formula  system  functional  remark  result
otherwise H-covered Si(001)-2×1 with unrebonded SB steps  reaction Br* + H* → HBr(g) (recombinative desorption) at two neighbouring atoms of a step's edge (Ge-Br and Ge-H), 4.73 nm² cell  transition-state theory on HSE06-D3(BJ)//r²SCAN+rVV10 with a ωB97M-V cluster correction  r2SCAN+rVV10 missed its lab check on barriers; a spin crossing wasn't calculated; a state with two lone dangling bonds may have a lower, spin-polarized form; the products lie above the transition state; the saddle may be that of another motion  log10 of the rate constant in s⁻¹ at 400 °C -6.0; log10 of the rate constant in s⁻¹ at 600 °C -1.6; log10 of the rate constant in s⁻¹ at 800 °C 1.2; log10 of the rate constant in s⁻¹ at 1000 °C 3.1
α-cristobalite SiO2(101) terminated by 4.9 non-geminal single silanol groups per nm²  reaction Ru(chd)(CO)3 → Ru(chd)(CO)2* + CO (neutral ligand's displacement; chd = 1,3-cyclohexadiene), 1.63 nm² simulation cell  transition-state theory on ωB97M-V//r²SCAN+rVV10  not checked against measurements  log10 of the surface reaction rate constant in s⁻¹, starting from the adsorbed state, at 100 °C -5.1; log10 of the surface reaction rate constant in s⁻¹, starting from the adsorbed state, at 200 °C -1.0; log10 of the surface reaction rate constant in s⁻¹, starting from the adsorbed state, at 300 °C 1.6; log10 of the surface reaction rate constant in s⁻¹, starting from the adsorbed state, at 400 °C 3.4
otherwise H-covered Si(110)  reaction SiH2Cl* + H* → SiH2* + HCl(g) (elimination from an adsorbed fragment; the group's Cl leaves with the other site's H, and its Si atom bonds to that site) at two bonded surface atoms (Si-SiH2Cl and Si-H), 1.25 nm² cell  transition-state theory on HSE06-D3(BJ)//r²SCAN+rVV10  not checked against measurements; a lower path may exist  log10 of the rate constant in s⁻¹ at 400 °C -7.7; log10 of the rate constant in s⁻¹ at 600 °C -2.8; log10 of the rate constant in s⁻¹ at 800 °C 0.2; log10 of the rate constant in s⁻¹ at 1000 °C 2.3
bare Ru(0001)  reaction TaCl5 → TaCl4* + Cl* (dissociative adsorption), 1.01 nm² cell  transition-state theory on rev-vdW-DF2//r²SCAN+rVV10  r2SCAN+rVV10 missed its lab check on barriers  log10 of the surface reaction rate constant in s⁻¹, starting from the adsorbed state, at 100 °C 10.9; log10 of the surface reaction rate constant in s⁻¹, starting from the adsorbed state, at 200 °C 11.2; log10 of the surface reaction rate constant in s⁻¹, starting from the adsorbed state, at 300 °C 11.4; log10 of the surface reaction rate constant in s⁻¹, starting from the adsorbed state, at 400 °C 11.6
fluorine-passivated α-Al2O3(0001) with 15.3 fluorine atoms per nm²  ligand transfer F* + SiHCl(CH3)2 → H* + SiFCl(CH3)2, which hands H to a top Al atom (originally bonded to 3 O and 3 F), in-plane supercell area: 1.37 nm2  transition-state theory on ωB97M-V//r²SCAN+rVV10  r2SCAN+rVV10 missed its lab check on barriers  log10 of the surface reaction rate constant in s⁻¹ at 150 °C, from the adsorbed state -22.2; log10 of the surface reaction rate constant in s⁻¹ at 250 °C, from the adsorbed state -15.6; log10 of the surface reaction rate constant in s⁻¹ at 350 °C, from the adsorbed state -11.0
otherwise H-covered 4H-SiC(000-1) with bilayer steps  reaction C3H8(g) → CH(CH3)2* + H* (dissociative adsorption; CH(CH3)2 goes to the Si atom and H to the C atom) at an atom of a step's edge and a top atom bonded to it (bare Si and bare C), 2.62 nm² cell  transition-state theory on ωB97M-V//r²SCAN+rVV10  r2SCAN+rVV10 missed its lab check on barriers  log10 of the surface reaction rate constant in s⁻¹, starting from the adsorbed state, at 1100 °C 7.1; log10 of the surface reaction rate constant in s⁻¹, starting from the adsorbed state, at 1350 °C 8.1
β-Si3N4(0001) with 6.0 NH2 and 6.0 NH per nm²  etch step (*N)SiF3 + H2O(g) + H2O(g) → *NH + H2O(g) + SiF3(OH)(g) (H2O breaking the last Si-N back bond, with a second H2O as the proton's relay; once the site has reacted with 2 HF; the site also has a dative bond), 1.50 nm² cell  transition-state theory on r²SCAN+rVV10  this method missed its lab check on barriers; a higher saddle may lie on the way; other bonds change too; the reference surface relaxed to a lower form  log10 of the surface reaction rate constant in s⁻¹ at 25 °C, from the adsorbed state -3.7; log10 of the surface reaction rate constant in s⁻¹ at 250 °C, from the adsorbed state 2.1; log10 of the surface reaction rate constant in s⁻¹ at 600 °C, from the adsorbed state 5.2
bare monoclinic ZrO2(-111)  reaction HfCl4 → HfCl3* + Cl* (dissociative adsorption), 1.33 nm² cell  transition-state theory on rev-vdW-DF2//r²SCAN+rVV10  r2SCAN+rVV10 missed its lab check on barriers; a lower path may exist  log10 of the surface reaction rate constant in s⁻¹, starting from the adsorbed state, at 100 °C 1.9; log10 of the surface reaction rate constant in s⁻¹, starting from the adsorbed state, at 200 °C 4.1; log10 of the surface reaction rate constant in s⁻¹, starting from the adsorbed state, at 300 °C 5.6; log10 of the surface reaction rate constant in s⁻¹, starting from the adsorbed state, at 400 °C 6.6